Simulation summary

r2SCAN + spin-orbit coupling + Boltzmann transport with a constant relaxation time predicts that γ-Bi2Pt (geometry optimized at the r²SCAN level) (remark: the same calculation in r2SCAN missed its lab check on Hall coefficients for a constant mean free path; without dispersion, so weakly bound layers or chains may lie too far apart) has an ordinary low-field Hall coefficient RH for B ∥ a at 295 K (negative for electrons) of -5.51 ×10⁻¹⁰ m³/C, an ordinary Hall coefficient R0 in the low-field limit (T = 295 K, H ∥ c, negative for electrons) of 12.1 ×10⁻¹⁰ m³/C and a directional mean of the ordinary Hall coefficient for ωcτ ≪ 1 at 295 K (RH < 0 for electrons) of 0.348 ×10⁻¹⁰ m³/C.
r2SCAN + Boltzmann transport with a constant relaxation time gives LaI2 in I4/mmm (geometry optimized at the r²SCAN level) (remark: this method missed its lab check on Hall coefficients for a constant mean free path; without dispersion, so weakly bound layers or chains may lie too far apart; the mean Hall coefficient's sign depends on the scattering that is assumed; so anisotropic that a polycrystal's value can lie far from the mean; numerically unsure, as it hardly conducts in one direction) an ordinary low-field Hall coefficient RH for B ∥ a at 295 K (negative for electrons) of -5.02 ×10⁻¹⁰ m³/C, an ordinary Hall coefficient R0 in the low-field limit (T = 295 K, H ∥ c, negative for electrons) of 6.75 ×10⁻¹⁰ m³/C and a directional mean of the ordinary Hall coefficient for ωcτ ≪ 1 at 295 K (RH < 0 for electrons) of -1.10 ×10⁻¹⁰ m³/C.
r2SCAN + Boltzmann transport with a constant mean free path gives InP3 in R-3m (geometry optimized at the r²SCAN level) (remark: this method missed its lab check; the mean Hall coefficient's sign depends on the scattering that is assumed; the bands' parts of the mean Hall coefficient nearly cancel, so unequal scattering could change even its sign) an ordinary low-field Hall coefficient RH for B ∥ a at 295 K (negative for electrons) of 14.9 ×10⁻¹⁰ m³/C, an ordinary Hall coefficient R0 in the low-field limit (T = 295 K, H ∥ c, negative for electrons) of 18.1 ×10⁻¹⁰ m³/C and a directional mean of the ordinary Hall coefficient for ωcτ ≪ 1 at 295 K (RH < 0 for electrons) of 16.0 ×10⁻¹⁰ m³/C.
r2SCAN + Boltzmann transport with a constant relaxation time gives Ca3Rh8B6 in Fmmm (r2SCAN structure, axes a < b < c) (remark: this method missed its lab check on Hall coefficients for a constant mean free path) an ordinary low-field Hall coefficient RH for B ∥ a at 295 K (negative for electrons) of 6.45 ×10⁻¹⁰ m³/C, an ordinary Hall effect (OHE) coefficient in a weak b-axis magnetic field at 295 K (negative for electrons) of 1.27 ×10⁻¹⁰ m³/C, an ordinary Hall coefficient R0 in the low-field limit (T = 295 K, H ∥ c, negative for electrons) of 3.56 ×10⁻¹⁰ m³/C and a directional mean of the ordinary Hall coefficient for ωcτ ≪ 1 at 295 K (RH < 0 for electrons) of 3.76 ×10⁻¹⁰ m³/C.
r2SCAN + Boltzmann transport with a constant mean free path predicts that Pd3CaO4 in Pm-3n (geometry optimized at the r²SCAN level) (remark: this method missed its lab check; it has a gap, or nearly one, in some functional, so may be no metal; the bands' parts of the mean Hall coefficient nearly cancel, so unequal scattering could change even its sign) has a low-field ordinary Hall constant at 295 K (positive if hole-like) of 0.709 ×10⁻¹⁰ m³/C.
HSE06 + Boltzmann transport with a constant mean free path predicts that C15 Cr2Ti (geometry optimized at the r²SCAN level) (remark: the same calculation in r2SCAN missed its lab check; the mean Hall coefficient's sign depends on the scattering that is assumed) has a low-field ordinary Hall constant at 295 K (positive if hole-like) of -2.15 ×10⁻¹⁰ m³/C.
r2SCAN + spin-orbit coupling + Boltzmann transport with a constant relaxation time predicts that Au3Lu in Pmmn (geometry optimized at the r²SCAN level, axis convention a < c < b) (remark: the same calculation in r2SCAN missed its lab check on Hall coefficients for a constant mean free path; the mean Hall coefficient's sign depends on the scattering that is assumed) has an ordinary low-field Hall coefficient RH for B ∥ a at 295 K (negative for electrons) of -3.30 ×10⁻¹⁰ m³/C, an ordinary Hall effect (OHE) coefficient in a weak b-axis magnetic field at 295 K (negative for electrons) of -3.30 ×10⁻¹⁰ m³/C, an ordinary Hall coefficient R0 in the low-field limit (T = 295 K, H ∥ c, negative for electrons) of 0.059 ×10⁻¹⁰ m³/C and a directional mean of the ordinary Hall coefficient for ωcτ ≪ 1 at 295 K (RH < 0 for electrons) of -2.18 ×10⁻¹⁰ m³/C.
r2SCAN + Boltzmann transport with a constant mean free path predicts that InNi2Sc2 in P4/mbm (geometry optimized at the r²SCAN level) (remark: this method missed its lab check; so anisotropic that a polycrystal's value can lie far from the mean) has an ordinary low-field Hall coefficient RH for B ∥ a at 295 K (negative for electrons) of -0.771 ×10⁻¹⁰ m³/C, an ordinary Hall coefficient R0 in the low-field limit (T = 295 K, H ∥ c, negative for electrons) of -10.2 ×10⁻¹⁰ m³/C and a directional mean of the ordinary Hall coefficient for ωcτ ≪ 1 at 295 K (RH < 0 for electrons) of -3.91 ×10⁻¹⁰ m³/C.
RPBE + Boltzmann transport with electron-phonon scattering gives hexagonal close-packed Sr (remark: the same calculation in r2SCAN missed its lab check on Hall coefficients for a constant mean free path; may not be converged) an ordinary low-field Hall coefficient RH for B ∥ a at 295 K (negative for electrons) of 4.71 ×10⁻¹⁰ m³/C, an ordinary Hall coefficient R0 in the low-field limit (T = 295 K, H ∥ c, negative for electrons) of 9.67 ×10⁻¹⁰ m³/C, a directional mean of the ordinary Hall coefficient for ωcτ ≪ 1 at 295 K (RH < 0 for electrons) of 6.36 ×10⁻¹⁰ m³/C and a phonon-limited Hall mobility at 295 K from direction-averaged transport coefficients of 51 cm² V⁻¹ s⁻¹.
PBEsol + Boltzmann transport with electron-phonon scattering gives Pb3Na in Pm-3m (remark: the same calculation in r2SCAN missed its lab check on Hall coefficients for a constant mean free path) a low-field ordinary Hall constant at 295 K (positive if hole-like) of -0.594 ×10⁻¹⁰ m³/C and a Hall mobility limited by electron-phonon scattering at T = 295 K of 2.6 cm² V⁻¹ s⁻¹.
HSE06 + Boltzmann transport with a constant relaxation time gives Bi2Pd3S2 in I213 (geometry optimized at the r²SCAN level) (remark: the same calculation in r2SCAN missed its lab check on Hall coefficients for a constant mean free path) a low-field ordinary Hall constant at 295 K (positive if hole-like) of 9.29 ×10⁻¹⁰ m³/C.
r2SCAN + spin-orbit coupling + Boltzmann transport with a constant relaxation time predicts that VNbP in Pnma (r2SCAN cell and atomic positions, with c > a > b) (remark: the same calculation in r2SCAN missed its lab check on Hall coefficients for a constant mean free path) has an ordinary low-field Hall coefficient RH for B ∥ a at 295 K (negative for electrons) of -3.02 ×10⁻¹⁰ m³/C, an ordinary Hall effect (OHE) coefficient in a weak b-axis magnetic field at 295 K (negative for electrons) of -2.70 ×10⁻¹⁰ m³/C, an ordinary Hall coefficient R0 in the low-field limit (T = 295 K, H ∥ c, negative for electrons) of -2.11 ×10⁻¹⁰ m³/C and a directional mean of the ordinary Hall coefficient for ωcτ ≪ 1 at 295 K (RH < 0 for electrons) of -2.61 ×10⁻¹⁰ m³/C.
r2SCAN + spin-orbit coupling + Boltzmann transport with a constant mean free path gives Mg17Ba2 in R-3m (geometry optimized at the r²SCAN level) (remark: the same calculation in r2SCAN missed its lab check) an ordinary low-field Hall coefficient RH for B ∥ a at 295 K (negative for electrons) of 4.42 ×10⁻¹⁰ m³/C, an ordinary Hall coefficient R0 in the low-field limit (T = 295 K, H ∥ c, negative for electrons) of 4.88 ×10⁻¹⁰ m³/C and a directional mean of the ordinary Hall coefficient for ωcτ ≪ 1 at 295 K (RH < 0 for electrons) of 4.57 ×10⁻¹⁰ m³/C.
HSE06 + Boltzmann transport with a constant relaxation time predicts that RbTe2O6 in Fd-3m (geometry optimized at the r²SCAN level) (remark: the same calculation in r2SCAN missed its lab check on Hall coefficients for a constant mean free path; its Fermi surface is small, so slight doping could change this greatly; the mean Hall coefficient's sign depends on the scattering that is assumed) has a low-field ordinary Hall constant at 295 K (positive if hole-like) of -12.3 ×10⁻¹⁰ m³/C.
HSE06 + Boltzmann transport with a constant relaxation time predicts that Pd3La7 in P63mc (geometry optimized at the r²SCAN level) (remark: the same calculation in r2SCAN missed its lab check on Hall coefficients for a constant mean free path) has an ordinary low-field Hall coefficient RH for B ∥ a at 295 K (negative for electrons) of 7.21 ×10⁻¹⁰ m³/C, an ordinary Hall coefficient R0 in the low-field limit (T = 295 K, H ∥ c, negative for electrons) of -17.9 ×10⁻¹⁰ m³/C and a directional mean of the ordinary Hall coefficient for ωcτ ≪ 1 at 295 K (RH < 0 for electrons) of -1.16 ×10⁻¹⁰ m³/C.
r2SCAN + spin-orbit coupling + Boltzmann transport with a constant mean free path gives ScNiSn in P-62m (r2SCAN structure) (remark: the same calculation in r2SCAN missed its lab check; so anisotropic that a polycrystal's value can lie far from the mean) an ordinary low-field Hall coefficient RH for B ∥ a at 295 K (negative for electrons) of 0.853 ×10⁻¹⁰ m³/C, an ordinary Hall coefficient R0 in the low-field limit (T = 295 K, H ∥ c, negative for electrons) of 49.5 ×10⁻¹⁰ m³/C and a directional mean of the ordinary Hall coefficient for ωcτ ≪ 1 at 295 K (RH < 0 for electrons) of 17.1 ×10⁻¹⁰ m³/C.
LAK + Boltzmann transport with a constant mean free path predicts that Ga2Pd2La in P4/nmm (geometry optimized at the r²SCAN level) (remark: the same calculation in r2SCAN missed its lab check; a lower, magnetic state may exist; the mean Hall coefficient's sign depends on the scattering that is assumed; so anisotropic that a polycrystal's value can lie far from the mean) has an ordinary low-field Hall coefficient RH for B ∥ a at 295 K (negative for electrons) of -0.700 ×10⁻¹⁰ m³/C, an ordinary Hall coefficient R0 in the low-field limit (T = 295 K, H ∥ c, negative for electrons) of 0.639 ×10⁻¹⁰ m³/C and a directional mean of the ordinary Hall coefficient for ωcτ ≪ 1 at 295 K (RH < 0 for electrons) of -0.254 ×10⁻¹⁰ m³/C.
PBEsol + Boltzmann transport with a constant relaxation time predicts that Ni2Ge in P63/mmc (geometry optimized at the r²SCAN level) (remark: the same calculation in r2SCAN missed its lab check on Hall coefficients for a constant mean free path; the lattice has imaginary phonons at 295 K in one or more functionals) has an ordinary low-field Hall coefficient RH for B ∥ a at 295 K (negative for electrons) of 0.343 ×10⁻¹⁰ m³/C, an ordinary Hall coefficient R0 in the low-field limit (T = 295 K, H ∥ c, negative for electrons) of 1.80 ×10⁻¹⁰ m³/C and a directional mean of the ordinary Hall coefficient for ωcτ ≪ 1 at 295 K (RH < 0 for electrons) of 0.830 ×10⁻¹⁰ m³/C.
PBEsol + Boltzmann transport with a constant mean free path gives AuLa in Pnma (r2SCAN-relaxed structure, b < c < a) (remark: the same calculation in r2SCAN missed its lab check; a component's sign depends on the scattering that is assumed) an ordinary low-field Hall coefficient RH for B ∥ a at 295 K (negative for electrons) of 1.41 ×10⁻¹⁰ m³/C, an ordinary Hall effect (OHE) coefficient in a weak b-axis magnetic field at 295 K (negative for electrons) of -1.03 ×10⁻¹⁰ m³/C, an ordinary Hall coefficient R0 in the low-field limit (T = 295 K, H ∥ c, negative for electrons) of -5.03 ×10⁻¹⁰ m³/C and a directional mean of the ordinary Hall coefficient for ωcτ ≪ 1 at 295 K (RH < 0 for electrons) of -1.55 ×10⁻¹⁰ m³/C.
HSE06 + Boltzmann transport with a constant relaxation time gives rock-salt BiLu in Fm-3m (geometry optimized at the r²SCAN level) (remark: the same calculation in r2SCAN missed its lab check on Hall coefficients for a constant mean free path; without dispersion, so weakly bound layers or chains may lie too far apart; the mean Hall coefficient's sign depends on the scattering that is assumed) a low-field ordinary Hall constant at 295 K (positive if hole-like) of 23.7 ×10⁻¹⁰ m³/C.
PBEsol + Boltzmann transport with a constant mean free path gives Lu3Ru in Pnma (r2SCAN structure, axes c < a < b) (remark: the same calculation in r2SCAN missed its lab check) an ordinary low-field Hall coefficient RH for B ∥ a at 295 K (negative for electrons) of -8.47 ×10⁻¹⁰ m³/C, an ordinary Hall effect (OHE) coefficient in a weak b-axis magnetic field at 295 K (negative for electrons) of -10.7 ×10⁻¹⁰ m³/C, an ordinary Hall coefficient R0 in the low-field limit (T = 295 K, H ∥ c, negative for electrons) of -0.240 ×10⁻¹⁰ m³/C and a directional mean of the ordinary Hall coefficient for ωcτ ≪ 1 at 295 K (RH < 0 for electrons) of -6.46 ×10⁻¹⁰ m³/C.
PBEsol + Boltzmann transport with a constant mean free path predicts that Cu5Zr in F-43m (geometry optimized at the r²SCAN level) (remark: the same calculation in r2SCAN missed its lab check; the mean Hall coefficient's sign depends on the scattering that is assumed) has a low-field ordinary Hall constant at 295 K (positive if hole-like) of 0.737 ×10⁻¹⁰ m³/C.
r2SCAN + Boltzmann transport with electron-phonon scattering gives InRhLi2 in F-43m (remark: this method missed its lab check on Hall coefficients for a constant mean free path) a low-field ordinary Hall constant at 295 K (positive if hole-like) of 0.800 ×10⁻¹⁰ m³/C and a Hall mobility limited by electron-phonon scattering at T = 295 K of 9.8 cm² V⁻¹ s⁻¹.
LAK + Boltzmann transport with a constant mean free path predicts that CaHg3 in P63/mmc (r2SCAN structure) (remark: the same calculation in r2SCAN missed its lab check; a component's sign depends on the scattering that is assumed) has an ordinary low-field Hall coefficient RH for B ∥ a at 295 K (negative for electrons) of -2.75 ×10⁻¹⁰ m³/C, an ordinary Hall coefficient R0 in the low-field limit (T = 295 K, H ∥ c, negative for electrons) of 0.547 ×10⁻¹⁰ m³/C and a directional mean of the ordinary Hall coefficient for ωcτ ≪ 1 at 295 K (RH < 0 for electrons) of -1.65 ×10⁻¹⁰ m³/C.